Computed values

monoclinic ordered MgGe0.5Si0.5N2 (space group Pc) / HSE / calculated band gap Eg 4.9 eV
tetragonal O4RuTa (space group I4_1md) / r²SCANh / calculated band gap Eg 1.4 eV
orthorhombic CuSbSe (space group Pnma) / HSE / calculated band gap Eg 0.5 eV
trigonal ordered Mg0.2Zn0.8Se (space group P3m1) / HSE / calculated band gap Eg 2.6 eV
Sc4SnS2 (space group I41/amd) / r²SCAN+rVV10 / calculated band gap Eg 0.0 eV
rhombohedral ordered Hf0.125Zr0.875OSe (space group R3) / r²SCANh / calculated band gap Eg 3.0 eV
MoO2Br2 (space group Cc) / HSE / calculated band gap Eg 2.2 eV
Cd4Te6O13Cl6 (space group P-1) / G0W0 with spin-orbit coupling / calculated band gap Eg 5.2 eV